DFT results

At the r2SCAN+rVV10 level, a Si atom (in H3NSi3; bonded to H, N and Si, and to 3 Ta of the surface; one of 2 alike) of reacted trisilylamine (split into H3NSi3 (on Ta) and 6 × H (on Ta)) on adsorbate-free Ta (110) facet (adsorbate coverage of 0.81 per nm²) (remark: other products may be lower) shows a Si–H bond length of 1.49 Å, a Si–N bond length of 1.89 Å, a r(Si-Si) of 2.50 Å, a shortest Si–Ta bond length to the surface of 2.61 Å, a longest Si–Ta bond length to the surface of 2.72 Å and a vertical distance above the highest heavy atom of the adsorbate-free surface of 2.1 Å.